DFT results

crystal & symmetry & case & functional & adsorption energy of whole H2O in the try's functional [eV] \\
\hline
HfTiO4 & C2/c & (001) surface & r2SCAN & -0.81 \\